Simulation summary

TiCuAl₂ (P4/mmm)
functional: r2SCAN
ρ(300 K) for 8 nm × 8 nm wire from r2SCAN: 16.9 uOhm cm
κel(300 K): 67 W m⁻¹ K⁻¹

Li₅Hg₂Bi (P4/mmm)
functional: r2SCAN+rVV10
bandwidth of hyperbolic dispersion: 0.00 eV
C*: 11
L* colour parameter: 79
redness (a*): 3
b* component in CIE L*a*b* color space: 10
minimum ħω_p over polarizations: 4.90 eV